Calculated properties

At the r2SCAN+SOC level, a neutral Ag vacancy (site 1 of 3) in Mg3AuAg2 (P-3m1) (36-atom cell) (remark: doubtful) shows a density of states within about 0.4 eV of the Fermi energy of 0.267 states/eV per atom.
At the r²SCAN level, Ba₄BiHg₄K₄Sb₃ (P4̄3m) shows a formation energy of -0.81 eV per atom.
At the GGA-PBEsol level, a neutral cobalt monovacancy (site 3 of 4) in Co₄Pt₂TaTi (Pmm2) (32-atom cell) shows a density of states within about 0.4 eV of the Fermi energy of 0.814 states/eV per atom, a spin polarization around the Fermi energy of -44.84 %, a total magnetic moment per cell of 8.971 Bohr magnetons and a highest spin magnetic moment among all atomic sites of 1.098 Bohr magnetons.
According to HSE, Pt3B (P2221) has a density of states within about 0.4 eV of the Fermi energy of 0.348 states/eV per atom.
According to HSE, N substituting for O (site 2 of 2) in Mg5VO6 (C2/m) (1 in 18) has a substitution energy of 3.59 eV.
According to r²SCAN, a neutral strontium monovacancy in Ga₂Pt₄Sr (P4₂/mnm) (28-atom cell, from the pure elements) has an E_form of 3.06 eV.
At the r²SCAN level, scandium replacing platinum in L12 Ni₃Pt (Pm3̄m) (1 in 8) (remark: doubtful: it includes the strain energy of another functional's geometry) shows a substitution energy of -0.61 eV.
At the HSE level, PPtRu(1 1 0) surface (F4̄3m) (3.9 Å film) (remark: doubtful: it includes the strain energy of another functional's geometry) shows a surface energy per unit area of 1.98 J m⁻².
At the GGA-PBEsol level, N₂Ra (C2/c) shows a formation energy of -0.54 eV per atom.
At the GGA-PBEsol level, BaGePd₂ (R3̄m) shows a density of states within about 0.2 eV of the Fermi energy of 0.599 states/eV per atom, a mean carrier speed at the Fermi energy of 5.550 10⁵ m/s, a VRH shear modulus G of 22.58 GPa, a polycrystalline Young's modulus (Hill) of 60.96 GPa, an elastic stiffness coefficient c11 of 125.3 GPa and an elastic stiffness coefficient c12 of 64.18 GPa.
According to GGA-PBEsol, In₃O₆SnTi₂ (C2/m) has a bulk modulus K of 127 GPa.
According to LDA, zirconium replacing aluminum (site 1 of 2) in D022 Al₃Ti (1 in 27) has a density of states within about 0.4 eV of the Fermi energy of 0.494 states/eV per atom.
At the HSE level, BiKSSe (R3m) (remark: doubtful) shows a directionally averaged hole effective mass (harmonic mean) of 1.531 m_e.
According to r2SCAN+D3(BJ), GeH₃K (P2₁/m) (remark: doubtful: it includes the strain energy of another functional's geometry) has a formation energy of -0.18 eV per atom.
According to r²SCAN, a film with its surfaces parallel to the (010) planes of Al₂GaRhSc₃Sn₂ (about 12 Å thick ({10-10} on the underlying hexagonal axes), with Hf for the outermost Sc) has a work function of 3.89 eV.
According to r²SCAN, Ni substituting for Mg in ilmenite-type MgGeO3 (R-3) (1 in 8) has an absorption edge at α = 10 μm⁻¹ of 5.103 eV, a reflectance (589 nm) of 9.407 %, a refractive index n (λ = 589 nm) of 1.885, an extinction coefficient k at 589 nm of 0.000, a refractive index n (λ = 193 nm) of 2.084 and an extinction coefficient k at 193 nm of 0.342.
According to HSE, niobium replacing germanium in pyrite-type GeN₂ (1 in 16) has a computed HOMO-LUMO energy gap ΔEHL of 1.688 eV, a total magnetic moment per cell of 1 Bohr magnetons and a highest spin magnetic moment among all atomic sites of 0.559 Bohr magnetons.
According to r²SCAN, gallium replacing aluminum (site 2 of 2) in Al₃Co₄Ta (I4/mmm) (1 in 12) has a density of states within about 0.4 eV of the Fermi energy of 0.339 states/eV per atom, a spin polarization around the Fermi energy of 37.23 %, a total magnetic moment per cell of 9.37 Bohr magnetons and a highest spin magnetic moment among all atomic sites of 0.782 Bohr magnetons.
According to GGA-PBEsol, the (001) surface of ScAu3 (Pmmn) (5.0 Å film) has a surface energy per unit area of 1.08 J m⁻².
According to HSE06+D3(BJ), Se₂Te (C2) has a computed maximum gap around the Fermi energy of 1.034 eV and a computed HOMO-LUMO energy gap ΔEHL of 1.034 eV.
At the WC level, Mo₂Ti₃(0001) surface (R3̄m) (18.3 Å film) shows a density of states within about 0.2 eV of the Fermi energy of 1.252 states/eV per atom.
At the AM05 level, Ru(112̄0) surface (R3̄m) (5.4 Å film) shows a density of states within about 0.2 eV of the Fermi energy of 1.221 states/eV per atom.
At the BEEF-vdW level, AlCu₁₁(101̄0) surface (P6̄2m) (3.8 Å film) shows a density of states within about 0.2 eV of the Fermi energy of 0.349 states/eV per atom.
At the HSE level, O₈Pt₂SSe (Amm2) shows a density of 7.366 g/cc, an average nearest-neighbor distance of 1.793 Å, a mean nearest-neighbour (NN) distance of selenium for a coordination number of 2 of 1.680 Å and a mean nearest-neighbour (NN) distance of sulfur for a coordination number of 2 of 1.495 Å.